With rVV10, we obtain for Cr substituting for Pt (Cr_Pt) (site 2 of 2) in HfSnPt2Se8 [P2/m] (site fraction 1/4) a substitution energy of -0.3 eV.

With r2SCAN meta-GGA, we obtain for Hf2Ti3Rh [R-3m] an average DOS within approximately ±0.4 eV of the Fermi level of 1.170 states/eV per atom.

Calculations on the (11-20) facet of La2ZnVO6 [R-3] (film thickness 5.6 Å) with r2SCAN meta-GGA yield a net magnetization of 0.1 μ_B/atom.

With mBEEF, we obtain for ordered Mg0.5Zn0.5O [Pmmn] an average volume per atom of 10 Å^3/atom.

Calculations on SrAg2AuGa4 [I4/mmm] with MACE-MPA-0 (machine-learned potential) yield a Voigt–Reuss–Hill shear modulus of 12.96 GPa, a VRH-averaged elastic modulus E of 36.04 GPa, a max. Γ phonon freq. (computed cell) of 162.7 cm^-1, a formation energy referenced to the P4/mmm phases of SrAg3Ga4 and SrAu3Ga4 of -2.832 meV per atom, a ν_VRH of 0.391 and a longitudinal wave velocity of the polycrystalline aggregate of 3.121 km/s.

With SCAN, we obtain for neutral antisite Al on the Ni sublattice (Al_Ni) in MgRuNiAl [F-43m] (32 atoms per supercell) an average DOS within approximately ±0.4 eV of the Fermi level of 0.313 states/eV per atom.

Calculations on the (10-10) facet of CoIn8 [P-62m] (film thickness 6.7 Å) with DFT-LDA (remark: doubtful) yield an average DOS within approximately ±0.2 eV of the Fermi level of 0.742 states/eV per atom.

With HSEsol, we obtain for Zn substituting for Hg (Zn_Hg) (site 1 of 2) in ordered Mg0.5Hg0.5Se [P1] (site fraction 1/8) a calculated largest energy gap near the Fermi level of 1.718 eV and a calculated HOMO-LUMO energy gap ΔE_HL of 1.718 eV.

With DFT (PBEsol), we obtain for K2HfH2F4 [Amm2] a Debye temperature from elastic constants of 352.9 K.

With SOGGA, we obtain for In substituting for Mg in CaMgGa2 [Fm-3m] (1 in 8) a substitution energy of 0.3 eV.

Calculations on WFe5Al4 [P4/mmm] with PET-OMat-S (machine-learned potential) (remark: without LO-TO splitting) yield a top zone-centre optical mode of 345 cm^-1.

Calculations on the (100) facet of In3GaAl2N6 [C2] (film thickness 14.9 Å) with MS0 (remark: doubtful: it includes the strain energy of another functional's geometry) yield a surface energy per unit area of 1.8 J m-2.

Calculations on Pd substituting for Rh in TiRh3 [Pm-3m] (1 in 24) with vdW-DF-cx yield an average DOS within approximately ±0.4 eV of the Fermi level of 0.885 states/eV per atom.

Calculations on the (11-20) facet of BaAgSi [P63/mmc] (film thickness 8.7 Å) with r2SCAN meta-GGA yield an average distance from each atom to its closest neighbor of 2.780 angstrom, a distance between the top and bottom atomic planes of the slab of 6.730 angstrom and a shortest interatomic distance d_min of 2.471 angstrom.

Calculations on BaMgBiH [P4/nmm] with HISS yield a calculated band gap of 1.4 eV.

Calculations on a neutral Al-on-Ga antisite in GaAlSSe2 [Cc] (30-atom cell, from the pure elements) with r2SCAN+D3(BJ) (remark: doubtful: it includes the strain energy of another functional's geometry) yield an E_f of -0.8 eV.

With PET-OMat-S (machine-learned potential), we obtain for a neutral missing Al atom (V_Al) (3-fold site) in GdAl3C3 [P63/mmc] (42-atom supercell, elemental reference states) an E_f of 5.0 eV.

With DFT (PBEsol), we obtain for a neutral O interstitial in UO2 [Fm-3m] (24-atom cell) a total spin magnetic moment of the cell of 14 Bohr magnetons and a maximum local spin moment of 1.850 Bohr magnetons.

With SOGGA, we obtain for the (110) facet of Ti5Ni3 [P4/mmm] (film thickness 10.5 Å) an average DOS within approximately ±0.2 eV of the Fermi level of 1.259 states/eV per atom.

With DFT (PBEsol), we obtain for Ga substituting for In in CuInSn [F-43m] (12.5% Ga) (remark: doubtful) an average DOS within approximately ±0.4 eV of the Fermi level of 0.301 states/eV per atom.

Calculations on HfRhGe [P-62m] with HSE06 hybrid DFT yield an average DOS within approximately ±0.2 eV of the Fermi level of 0.447 states/eV per atom.

With AM05, we obtain for a neutral missing P atom (V_P) in La6SnP2Se3 [P-1] (36-atom supercell, elemental reference states) (remark: doubtful: it includes the strain energy of another functional's geometry) an E_f of 4.0 eV.

With HSE06 hybrid DFT, we obtain for the (001) facet of TiAl12 [Im-3] (film thickness 3.8 Å) an E_vac − E_F of 4.2 eV.

With r2SCAN+D3(BJ), we obtain for ordered HfS0.5Se1.5 [Pmn21] a harmonic mean of the directional hole effective masses of 0.299 m₀.

With HSE06 hybrid DFT, we obtain for the (110) facet of Mg2Cr2O7 [C2/m] (film thickness 9.9 Å) a valence band maximum below the vacuum level of 6.1 eV.

With TASK, we obtain for the (11-20) facet of CaHg2 [P6/mmm] (film thickness 4.9 Å) (remark: doubtful) an average DOS within approximately ±0.2 eV of the Fermi level of 0.643 states/eV per atom.

Calculations on Fe8Ir [C2/m] with MACE-MPA-0 (machine-learned potential) yield an average volume per atom of 12 Å^3/atom.

Calculations on CaMnNiP2 [I-4m2] with DFT-LDA yield an average DOS within approximately ±0.2 eV of the Fermi level of 0.592 states/eV per atom, a Voigt–Reuss–Hill shear modulus of 85.61 GPa, a VRH-averaged elastic modulus E of 205.2 GPa, a C11 of 278.2 GPa, a C12 of 88.70 GPa and a C13 of 73.46 GPa.

With HISS, we obtain for the (110) facet of YAu4 [C2/m] (film thickness 10.6 Å) (remark: doubtful: it includes the strain energy of another functional's geometry) a surface energy per unit area of 1.3 J m-2.

Calculations on Al4As3Sb [Cm] with HSE06 hybrid DFT yield a formation enthalpy of -0.5 eV per atom.

With EAM (force field), we obtain for the (100) surface of TiPdAu2 [Pmmn] (9.4 Å film) a surface energy per unit area of 1.1 J m-2.

With DFT (PBEsol), we obtain for S substituting for Se (S_Se) (site 1 of 2) in Y4AsSe3 [I4/mmm] (site fraction 1/12) a substitution energy of -0.4 eV.